DFT results

HSE06 predicts that Zn-Si co-doped wurtzite GaN with 4.17% Zn and 4.17% Si on the cation sites (zero stress, one Ga44Zn2Si2N48 special quasirandom structure (SQS)) (remark: this method missed its lab check) has a theoretical bandgap (counting any defect levels) of 3.13 eV.
PBEsol (partly with r²SCAN force constants) + T-matrix and Boltzmann transport gives Zr_Ga in zinc-blende GaP in F-43m ([defect] = 1×10²⁰ cm⁻³, q = +1, ignoring scattering from mobile carriers) (remark: the same calculation in r2SCAN missed its lab check on dopants that give free carriers; the defect's scattering is probably a little low; from a small supercell, whose images affect the defect strongly) a κL (300 K, defect IFC perturbation only) of 35.2 W/mK.
PBE0-D3(BJ) on r²SCAN+rVV10 geometries predicts that one NO molecule in BPSG with an atomic ratio B:P:Si = 3:2:14 (modeled as Si28B6P4O75) (remark: not checked against measurements; the glass is a bond-switching model; the search can miss sites where the gas takes an electron or reacts) has a median permeation barrier over 5 cells (highest point on the lowest-barrier path through the glass, relative to the free gas) of 0.68 eV and a median Ea for diffusion (highest transition state on the easiest route through the glass vs. the most stable site, n = 5 cells) of 0.92 eV.
r2SCAN predicts that a Ga atom (neighbours O at 1.83, 1.83, 1.86 and 1.93 Å; nearest metal In at 2.95 Å; 4.88 Å from the defect) at an O vacancy (charge +1; the missing O was bonded to 1 In, 1 Ga and 1 Zn; nearest metals In at 2.2 Å, Ga at 2.5 Å, Zn at 2.6 Å, Zn at 2.7 Å and In at 3.4 Å) in amorphous In-Ga-Zn oxide (In:Ga:Zn = 3:2:1) (remark: a learned potential made the glass; it may ionize in a larger cell; this form is never the stable one in HSE06) has a s contribution to the local spin moment in the PAW sphere of 0.007 electrons, a p contribution to the atom's net spin in its projector augmented-wave (PAW) sphere of 0.003 electrons and a d spin density integrated over the atom's PAW sphere of 0.001 electrons.
PBE0-D3(BJ)//ωB97X-D3(BJ) gives gaseous Pt(CO)2 (name: dicarbonylplatinum) an adiabatic ionization energy (AIE) of 9.01 eV.
HSE06 on r²SCAN geometries (VASP) predicts that S on C's site at the intrinsic stacking fault on (111) in C in Fd-3m (charge 0) (remark: not checked against measurements; a lower structure may be missing) has an E_seg at the site nearest the fault plane, negative for binding of -0.529 eV.
rev-vdW-DF2 gives the reaction cyclo[CH(SiI)CHCHCHCH]* → (Cp)* + SiI* on Ni-terminated δ-Ni2Si(100) (axes b < a < c) (remark: not checked against measurements; a bond is so stretched that an adsorbate may be little more than its pieces) a reaction energy with each species adsorbed separately of -0.04 eV.
ωB97M-V//r²SCAN+rVV10 predicts that SiH4 on clean α-MoO3(010) (0.77 intact molecules per nm²) (remark: not checked against measurements; at best metastable, as a reacted form is lower in r2SCAN+rVV10) has an Ead (negative values indicate attraction to the surface) of -0.22 eV.